Calculated properties

Na₃ReCl₇ [Cm] | r2SCAN+rVV10 | electrons per atom (filled shells, Re 5d): 4.9 | band centre from the valence band top (filled shells, Re 5d): -2.95 eV | electrons per atom (filled shells, Cl 3p): 5.5 | band centre from the valence band top (filled shells, Cl 3p): -2.45 eV
CuZnCl₄ [P1̄] | r2SCAN+rVV10 | volume: 21.0 Å³ per atom
Ni2GeTe [Pmmn] | r2SCAN | mean Bader basin volume (Ni): 12.2 Å³ | mean Bader basin volume (Ge): 16.3 Å³ | mean Bader basin volume (Te): 22.9 Å³
Na₄Mn₃USe₈ [R3̄m] | HSE06 | calculated band gap: 0.00 eV
C₁₃H₁₃ClN₄O [P1̄] | r2SCAN+rVV10 | field gradient Vzz (O): -18.0 ×10²¹ V/m² | field gradient's asymmetry (O): 0.18 | quadrupole coupling size (O): 11.2 MHz | highest NQR line (O): 3.32 MHz | field gradient Vzz (Cl): 34.4 ×10²¹ V/m² | field gradient's asymmetry (Cl): 0.28
cuprite-type Ag₂O | r2SCAN | electron density of states mass: 0.52 m_e | effective density of conduction states at 300 K: 9.5e+18 per cm³ | distance to the next conduction band: 2.23 eV | hole mass: 1.1 m_e | hole density of states mass: 2.6 m_e | effective density of valence states at 300 K: 1e+20 per cm³
Ca₂LaCu₄Ga₂ [C2/m] | r2SCAN | quadrupole coupling size (La): 54.2 MHz | highest NQR line (La): 11.2 MHz | field gradient Vzz (Ga): 3.77 ×10²¹ V/m² | field gradient's asymmetry (Ga): 0.43 | quadrupole coupling size (Ga): 15.6 MHz | highest NQR line (Ga): 8.02 MHz
Sc₆Pt₅Ag [Immm] | r2SCAN | calculated band gap: 0.00 eV